Simulation summary

[DFT (LDA)] trigonal CrTaNbC3 (space group P3m1, #156): net magnetic moment μ = 0.22 μB/atom